Simulation summary

r2SCAN+rVV10 gives EtOH adsorbed on bare WC(0001), ending in W (1.14 intact molecules per nm²) a shortest bond from adsorbate O to surface W of 2.25 Å and a largest change in C-O bond length on adsorption of 0.025 Å.